Calculations on Zn5S3TeSe (space group P1) with PBEsol yield a longitudinal sound speed in the polycrystalline material of 4.738 km s⁻¹, a transverse wave speed cT in a polycrystalline solid of 2.513 km s⁻¹ and an elastic Debye temperature θD of 301.4 K.
With PBEsol, we obtain for CuSn3Sr2 (space group #8) a longitudinal sound speed in the polycrystalline material of 3.391 km s⁻¹, a transverse wave speed cT in a polycrystalline solid of 1.790 km s⁻¹ and an elastic Debye temperature θD of 199.4 K.
With PBEsol, we obtain for Mo2N4TaW (space group #38) a longitudinal sound speed in the polycrystalline material of 7.090 km s⁻¹, a transverse wave speed cT in a polycrystalline solid of 3.901 km s⁻¹ and an elastic Debye temperature θD of 598.4 K.
Calculations on O6TiZr5 (space group #174) with PBEsol yield a longitudinal sound speed in the polycrystalline material of 7.445 km s⁻¹, a transverse wave speed cT in a polycrystalline solid of 4.242 km s⁻¹ and an elastic Debye temperature θD of 610.5 K.